Computed values

BEEF-vdW predicts that Te2P2S in R-3m (remark: doubtful) has a mean electron effective mass of 0.11 electron masses.